Calculated properties

formula  functional  remark  result
In/anatase TiO2(101) (single adatom, bare surface)  r2SCAN+rVV10  -  d(ad–O), shortest, most stable site 2.33 Å; height h at the preferred adsorption site, above the top atom of the clean surface 1.33 Å; Bader charge at the preferred adsorption site 0.81 e; abs(μ_spin) on the adatom (Hirshfeld, lowest site) 0.00 μB
single cobalt adatom on the (100) surface of copper with quarter-monolayer oxygen coverage  r2SCAN+rVV10  the added element's arrangement is assumed  nearest-neighbour distance to O at the saddle point for the most facile hop 1.85 Å; Δz from the clean surface's topmost atom, at the saddle point of the hop with the lowest activation energy 0.89 Å; Bader charge at the transition state of the lowest-barrier hop 0.56 e; adatom local spin magnetic moment, magnitude, by Hirshfeld analysis at the saddle of the minimum-barrier hop 2.16 μB